According to r²SCAN, a silver-for-cobalt substitution (AgCo) in FeCoPtNi (Pmmm) (substituted fraction x = 1/8) has a density of states within about 0.4 eV of the Fermi level of 0.491 states/eV per atom, a spin polarisation near the Fermi level of -48.09 %, a net spin moment of the cell of 46.26 μB and a largest spin moment on one atom of 3.198 μB.